Simulation summary

Task: estimate the r2SCAN+rVV10 with HSE06 band edges result for R-3m RbLuSe2(10-14) on R-3c Al2O3(0001), fit 2.
Answer: valence band lineup (RbLuSe$_{2}$ measured from Al$_{2}$O$_{3}$) 2.42 eV and conduction band lineup (RbLuSe$_{2}$ measured from Al$_{2}$O$_{3}$) -3.12 eV

Q: What does r2SCAN+rVV10 with HSE06 band edges give for an I$\bar{4}$3d Bi$_{4}$Si$_{3}$O$_{12}$(110)/P4$_{2}$/nmc ZrO$_{2}$(100) stack?
A: The valence band lineup (Bi$_{4}$Si$_{3}$O$_{12}$ measured from ZrO$_{2}$) is -0.124 eV and the conduction band lineup (Bi$_{4}$Si$_{3}$O$_{12}$ measured from ZrO$_{2}$) is -0.981 eV.

Task: estimate the r2SCAN+rVV10 with HSE06 band edges result for a R$\bar{3}$m CaCN$_{2}$(11$\bar{2}$0)/Fm$\bar{3}$m Rb$_{2}$O(111) stack, fit 2.
Answer: valence band lineup (CaCN$_{2}$ measured from Rb$_{2}$O) -0.490 eV and conduction band lineup (CaCN$_{2}$ measured from Rb$_{2}$O) 1.62 eV

Task: estimate the r2SCAN+rVV10 with HSE06 band edges result for P-3m1 BaMg2As2(0001) on F-43m SiC(110).
Answer: valence band lineup (BaMg$_{2}$As$_{2}$ measured from SiC) 0.0640 eV and conduction band lineup (BaMg$_{2}$As$_{2}$ measured from SiC) -0.586 eV

Task: estimate the r2SCAN+rVV10 with HSE06 band edges result for a R$\bar{3}$m MgCN$_{2}$(01$\bar{1}$2)/Pm$\bar{3}$m Ca$_{3}$BiN(100) stack.
Answer: valence band lineup (MgCN$_{2}$ measured from Ca$_{3}$BiN) -3.46 eV and conduction band lineup (MgCN$_{2}$ measured from Ca$_{3}$BiN) 0.858 eV

Q: What does r2SCAN+rVV10 with HSE06 band edges give for a Pbcn MgTe$_{2}$O$_{5}$(010)/I4/mcm BaTe$_{2}$(100) stack?
A: The valence band lineup (MgTe$_{2}$O$_{5}$ measured from BaTe$_{2}$) is -2.06 eV and the conduction band lineup (MgTe$_{2}$O$_{5}$ measured from BaTe$_{2}$) is 0.130 eV.

Task: estimate the r2SCAN+rVV10 with HSE06 band edges result for I-43d Bi4Ge3O12(110) on Fm-3m CaF2(110).
Answer: valence band lineup (Bi$_{4}$Ge$_{3}$O$_{12}$ measured from CaF$_{2}$) 2.88 eV and conduction band lineup (Bi$_{4}$Ge$_{3}$O$_{12}$ measured from CaF$_{2}$) -2.03 eV

Task: estimate the r2SCAN+rVV10 with HSE06 band edges result for a P2/c YTaO$_{4}$(001)/P2$_{1}$/c TaON(100) stack, fit 2.
Answer: valence band lineup (YTaO$_{4}$ measured from TaON) -1.87 eV and conduction band lineup (YTaO$_{4}$ measured from TaON) 0.689 eV

Task: estimate the r2SCAN+rVV10 with HSE06 band edges result for an I4/mmm Sr$_{4}$As$_{2}$O(001)/R$\bar{3}$c MgCO$_{3}$(10$\bar{1}$4) stack.
Answer: valence band lineup (Sr$_{4}$As$_{2}$O measured from MgCO$_{3}$) 4.58 eV and conduction band lineup (Sr$_{4}$As$_{2}$O measured from MgCO$_{3}$) -0.827 eV

Q: What does r2SCAN+rVV10 with HSE06 band edges give for an I4$_{1}$/amd GdVO$_{4}$(110)/Pnma BaCO$_{3}$(100) stack (remark: 4f levels left out)?
A: The valence band lineup (GdVO$_{4}$ measured from BaCO$_{3}$) is -0.604 eV and the conduction band lineup (GdVO$_{4}$ measured from BaCO$_{3}$) is -2.41 eV.

Task: estimate the r2SCAN+rVV10 with HSE06 band edges result for a F$\bar{4}$3m BeS(110)/I4/mmm Bi$_{2}$O$_{2}$Se(103) stack.
Answer: valence band lineup (BeS measured from Bi$_{2}$O$_{2}$Se) -0.407 eV and conduction band lineup (BeS measured from Bi$_{2}$O$_{2}$Se) 2.72 eV

Q: What does r2SCAN+rVV10 with HSE06 band edges give for a F$\bar{4}$3m AlP(100)/P4$_{2}$/nmc ZrO$_{2}$(001) stack?
A: The valence band lineup (AlP measured from ZrO$_{2}$) is 3.07 eV and the conduction band lineup (AlP measured from ZrO$_{2}$) is -0.355 eV.

Task: estimate the r2SCAN+rVV10 with HSE06 band edges result for a P$\bar{4}$m2 Si$_{3}$Ge(110) [diamond structure (100)]/Amm2 BaTiO$_{3}$(100) stack, fit 2.
Answer: valence band lineup (Si$_{3}$Ge measured from BaTiO$_{3}$) 2.79 eV and conduction band lineup (Si$_{3}$Ge measured from BaTiO$_{3}$) 0.0987 eV

Task: estimate the r2SCAN+rVV10 with HSE06 band edges result for an I$\bar{4}$2d CdGeAs$_{2}$(101)/Fm$\bar{3}$m PbSe(100) stack.
Answer: valence band lineup (CdGeAs$_{2}$ measured from PbSe) -0.172 eV and conduction band lineup (CdGeAs$_{2}$ measured from PbSe) -0.0291 eV

Q: What does r2SCAN+rVV10 with HSE06 band edges give for P-3m1 SrMg2Sb2(0001) on Fd-3m Ge(111)?
A: The valence band lineup (SrMg$_{2}$Sb$_{2}$ measured from Ge) is -0.222 eV and the conduction band lineup (SrMg$_{2}$Sb$_{2}$ measured from Ge) is 0.402 eV.

Q: What does r2SCAN+rVV10 with HSE06 band edges give for Fm-3m CsH(111) on P63/mmc MoSe2(0001)?
A: The valence band lineup (CsH measured from MoSe$_{2}$) is 0.891 eV and the conduction band lineup (CsH measured from MoSe$_{2}$) is 2.71 eV.

Task: estimate the r2SCAN+rVV10 with HSE06 band edges result for an Ia$\bar{3}$ In$_{2}$O$_{3}$(110)/Pna2$_{1}$ LiB$_{3}$O$_{5}$(100) stack.
Answer: valence band lineup (In$_{2}$O$_{3}$ measured from LiB$_{3}$O$_{5}$) 1.25 eV and conduction band lineup (In$_{2}$O$_{3}$ measured from LiB$_{3}$O$_{5}$) -4.57 eV

Task: estimate the r2SCAN+rVV10 with HSE06 band edges result for a P4/nmm PrOI(001)/Fd$\bar{3}$m Ge(110) stack, fit 2 (remark: 4f levels left out).
Answer: valence band lineup (PrOI measured from Ge) -2.38 eV and conduction band lineup (PrOI measured from Ge) 1.27 eV

Task: estimate the r2SCAN+rVV10 with HSE06 band edges result for a P$\bar{4}$m2 InGaSb$_{2}$(100) [zincblende (110)]/Pmn2$_{1}$ Ag$_{3}$PS$_{4}$(100) stack.
Answer: valence band lineup (InGaSb$_{2}$ measured from Ag$_{3}$PS$_{4}$) 1.22 eV and conduction band lineup (InGaSb$_{2}$ measured from Ag$_{3}$PS$_{4}$) -0.968 eV

Task: estimate the r2SCAN+rVV10 with HSE06 band edges result for a P4/nmm AgLaOS(001)/P$\bar{3}$m1 La$_{2}$O$_{3}$(0001) stack.
Answer: valence band lineup (AgLaOS measured from La$_{2}$O$_{3}$) 2.27 eV and conduction band lineup (AgLaOS measured from La$_{2}$O$_{3}$) -0.613 eV

Q: What does r2SCAN+rVV10 with HSE06 band edges give for an I4/mcm RbN$_{3}$(100)/R$\bar{3}$m LaCuO$_{2}$(01$\bar{1}$2) stack?
A: The valence band lineup (RbN$_{3}$ measured from LaCuO$_{2}$) is -1.08 eV and the conduction band lineup (RbN$_{3}$ measured from LaCuO$_{2}$) is 0.660 eV.

Task: estimate the r2SCAN+rVV10 with HSE06 band edges result for a Pnnm PtO$_{2}$(010)/Pnma GdScO$_{3}$(100) stack (remark: 4f levels left out).
Answer: valence band lineup (PtO$_{2}$ measured from GdScO$_{3}$) 1.63 eV and conduction band lineup (PtO$_{2}$ measured from GdScO$_{3}$) -2.54 eV

Task: estimate the r2SCAN+rVV10 with HSE06 band edges result for a Pnnm InS(101)/Fd$\bar{3}$m ZnGa$_{2}$O$_{4}$(111) stack.
Answer: valence band lineup (InS measured from ZnGa$_{2}$O$_{4}$) 1.97 eV and conduction band lineup (InS measured from ZnGa$_{2}$O$_{4}$) -0.559 eV

Task: estimate the r2SCAN+rVV10 with HSE06 band edges result for a P$\bar{3}$m1 SnSe$_{2}$(0001)/Pnma GeSe(100) stack.
Answer: valence band lineup (SnSe$_{2}$ measured from GeSe) -0.866 eV and conduction band lineup (SnSe$_{2}$ measured from GeSe) -0.929 eV

Q: What does r2SCAN+rVV10 with HSE06 band edges give for an I4/mmm K$_{2}$HgO$_{2}$(001)/Fm$\bar{3}$m SrS(100) stack?
A: The valence band lineup (K$_{2}$HgO$_{2}$ measured from SrS) is 0.258 eV and the conduction band lineup (K$_{2}$HgO$_{2}$ measured from SrS) is 0.128 eV.

Task: estimate the r2SCAN+rVV10 with HSE06 band edges result for a Pna2$_{1}$ BeSiN$_{2}$(010)/P4$_{2}$/mnm MgSb$_{2}$O$_{6}$(101) stack.
Answer: valence band lineup (BeSiN$_{2}$ measured from MgSb$_{2}$O$_{6}$) 0.524 eV and conduction band lineup (BeSiN$_{2}$ measured from MgSb$_{2}$O$_{6}$) 3.75 eV

Task: estimate the r2SCAN+rVV10 with HSE06 band edges result for a Pm$\bar{3}$m PbTiO$_{3}$(110)/P2$_{1}$/c LaTaO$_{4}$(001) stack, fit 2.
Answer: valence band lineup (PbTiO$_{3}$ measured from LaTaO$_{4}$) 0.737 eV and conduction band lineup (PbTiO$_{3}$ measured from LaTaO$_{4}$) -1.55 eV

Q: What does r2SCAN+rVV10 with HSE06 band edges give for a P2$_{1}$/c HfO$_{2}$(111)/P$\bar{4}$m2 AlInAs$_{2}$(100) [zincblende (110)] stack?
A: The valence band lineup (HfO$_{2}$ measured from AlInAs$_{2}$) is -3.61 eV and the conduction band lineup (HfO$_{2}$ measured from AlInAs$_{2}$) is 0.657 eV.

Q: What does r2SCAN+rVV10 with HSE06 band edges give for P63/mmc LaSeF(0001) on Cmcm CaSO4(100)?
A: The valence band lineup (LaSeF measured from CaSO$_{4}$) is 3.86 eV and the conduction band lineup (LaSeF measured from CaSO$_{4}$) is -1.91 eV.

Q: What does r2SCAN+rVV10 with HSE06 band edges give for a R$\bar{3}$m RbLuO$_{2}$(10$\bar{1}$4)/C222$_{1}$ Y$_{3}$TaO$_{7}$(110) stack?
A: The valence band lineup (RbLuO$_{2}$ measured from Y$_{3}$TaO$_{7}$) is 0.514 eV and the conduction band lineup (RbLuO$_{2}$ measured from Y$_{3}$TaO$_{7}$) is 0.619 eV.

Q: What does r2SCAN+rVV10 with HSE06 band edges give for an I$\bar{4}$2m Cu$_{2}$CdSnS$_{4}$(001)/P2$_{1}$/c Ca$_{3}$WO$_{6}$(001) stack?
A: The valence band lineup (Cu$_{2}$CdSnS$_{4}$ measured from Ca$_{3}$WO$_{6}$) is 1.99 eV and the conduction band lineup (Cu$_{2}$CdSnS$_{4}$ measured from Ca$_{3}$WO$_{6}$) is -1.56 eV.

Q: What does r2SCAN+rVV10 with HSE06 band edges give for a P2$_{1}$/c Ba$_{2}$TiO$_{4}$(10$\bar{1}$)/Fm$\bar{3}$m PbS(110) stack?
A: The valence band lineup (Ba$_{2}$TiO$_{4}$ measured from PbS) is -2.37 eV and the conduction band lineup (Ba$_{2}$TiO$_{4}$ measured from PbS) is 2.96 eV.